compound	case	theory	remark	O 1s core-level shift (CLS) from the mean O binding energy in the pristine film [eV]
InGaZnO$_{4}$ in a low-density amorphous state at 5.24 g/cm³	O atom (of a hydroxyl; neighbours Zn at 2.04 Å (which has 4 O), Zn at 2.18 Å (5 O), In at 2.24 Å (5 O); H at 0.968 Å; 0.97 Å from the defect) at interstitial H (charge -1; as a hydroxyl; nearest metals Zn at 2.5 Å, In at 2.7 Å, Zn at 2.7 Å, Ga at 3.0 Å and Zn at 3.2 Å)	r²SCAN ΔSCF	a learned potential made the glass; metals trap two of the electrons, and in HSE06 such forms are almost never as stable as charge +1; includes a lasting rearrangement of the glass; without the cell's charged background, about 0.2 eV higher per unit of positive charge	1.29